Compound  System  Theory  Remark  Thermochemical threshold energy at 0 K [eV]
gas-phase dissociative ionization e⁻ + TeMe(SiH3) → Te(SiH3)⁺ + CH3 + 2 e⁻  -  CCSD(T)//ωB97X-D3(BJ)  not checked against measurements  10.67
gas-phase dissociative ionization e⁻ + toluene → CH2Ph + H⁺ + 2 e⁻  -  ωB97M-V//ωB97X-D3(BJ)  -  17.28
electron-impact ion-pair formation from gas-phase SrF2 giving SrF⁺ and F⁻  -  PBE0-D3(BJ)//ωB97X-D3(BJ)  not checked against measurements  7.92
dissociation of an isolated FeF2 molecule into FeF and F⁻ upon capture of a free electron  -  ωB97M-V//ωB97X-D3(BJ)  not checked against measurements; a ground state's spin is unsure  2.48
dissociation of an isolated CoHCl molecule into CoCl and H⁻ upon capture of a free electron  -  PBE0-D3(BJ)//ωB97X-D3(BJ)  not checked against measurements  2.07
electron-impact ion-pair formation from gas-phase MoOI2 giving MoI2⁺ and O⁻  -  PBE0-D3(BJ)//ωB97X-D3(BJ)  not checked against measurements  13.11
SbClBr⁻ + Br dissociation channel of electron attachment to an isolated SbClBr2 molecule  -  r2SCAN-D4//ωB97X-D3(BJ)  not checked against measurements; a ground state's spin is unsure  0.91
gas-phase dissociative electron attachment e⁻ + TiEtCl2 → TiCl2 + C2H5⁻  -  B2GP-PLYP-D3(BJ)//ωB97X-D3(BJ)  not checked against measurements  2.66
the gas-phase dissociative electron attachment e⁻ + GaHEt → GaH + C2H5⁻  -  PBE0-D3(BJ)//ωB97X-D3(BJ)  not checked against measurements  1.69
gas-phase dissociative ionization e⁻ + MgCl(NEt2) → MgCl + NEt2⁺ (rearranged) + 2 e⁻  -  r2SCAN-D4//ωB97X-D3(BJ)  not checked against measurements  8.01
the gas-phase dissociative electron attachment e⁻ + GaMe3(AsH3) → GaMe2(AsH3) + CH3⁻  -  B2GP-PLYP-D3(BJ)//ωB97X-D3(BJ)  not checked against measurements  3.27
gas-phase dissociative electron attachment e⁻ + TaCl5(NCMe) → TaCl5⁻ + MeCN  NCMe: acetonitrile  B2GP-PLYP-D3(BJ)//ωB97X-D3(BJ)  not checked against measurements  -1.53
WCl⁻ + H dissociation channel of electron attachment to an isolated WHCl molecule  -  r2SCAN-D4//ωB97X-D3(BJ)  not checked against measurements  1.67
gas-phase dissociative ionization e⁻ + Pt(MeCp)Me2 → PtMe2 + MeCp⁺ + 2 e⁻  -  r2SCAN-D4//ωB97X-D3(BJ)  not checked against measurements; a ground state's spin is unsure  10.07
electron-induced loss of a singly charged bromine cation from gas-phase SbBr2(NH2) leaving neutral SbBr(NH2) and 2 free electrons  -  B2GP-PLYP-D3(BJ)//ωB97X-D3(BJ)  not checked against measurements  14.55
the gas-phase dissociative ionization e⁻ + GeHMeCl2 → GeHMeCl + Cl⁺ + 2 e⁻  -  B2GP-PLYP-D3(BJ)//ωB97X-D3(BJ)  not checked against measurements  17.06